Simulation summary

When tetragonal ordered Mg$_{0.5}$Cd$_{0.5}$O (space group #122) (pressure: 12 GPa) is calculated with evGW0@r²SCAN, the computed VBM–CBM gap is 3.28 eV.
When rhombohedral HgBe$_3$S$_3$Se (space group #160) (+1% strain applied along the [11$\bar{2}$0] axis) is calculated with DD-r²SCANH, the computed VBM–CBM gap is 2.65 eV.
When monoclinic K$_4$SiCN$_4$ (space group #12) is calculated with DD-r²SCANH, the computed VBM–CBM gap is 3.99 eV.
When rhombohedral KNa$_2$Au$_3$SbP (space group #160) ((0001) biaxial strain, ε$_∥$ = +1.6%, ε$_⊥$ = 0) is calculated with SOGGA11-X, the computed VBM–CBM gap is 2.34 eV.
When Sr2Cd4AlInSi2 (space group C2) (at 1 GPa) is calculated with HISS, the computed VBM–CBM gap is 0.00 eV.
We ran PBEsol on 4H-SiC (pressure: 15 GPa) and found that its computed VBM–CBM gap is 2.12 eV. Experiment gives SiC (4H, P63mc) at ambient pressure a band gap of 3.1 eV (298 K).
When rhombohedral Na$_2$PtI$_6$ (space group #148) (uniaxially strained by +3% along [11$\bar{2}$0], zero transverse strain) is calculated with HSEsol, the computed VBM–CBM gap is 1.64 eV.
We ran TASK on orthorhombic La$_3$CuGe$_3$ (space group #44) ((001) in-plane biaxial strain of -3%) and found that its computed VBM–CBM gap is 0.00 eV.
We ran HSE06 on tetragonal MgTaCo$_2$ (space group #123) ((001) in-plane biaxial strain of +1.6%) and found that its computed VBM–CBM gap is 0.00 eV.
We ran r²SCAN on orthorhombic VZr$_2$TiN$_4$ (space group #65) (lattice fixed to that of HfZr$_2$TiN$_4$) (remark: doubtful) and found that its computed VBM–CBM gap is 0.00 eV.
When trigonal Tl$_2$S (space group #164) is calculated with HSE06, the computed VBM–CBM gap is 0.48 eV. Measurements on Tl2S (R-3) find a band gap of 1.0 eV (approximate).
We ran rMGGAC on rhombohedral InGa$_2$AlP$_4$ (space group #160) (remark: doubtful: the run may have ended in a false, metastable or unconverged electronic or spin state) and found that its computed VBM–CBM gap is 1.86 eV.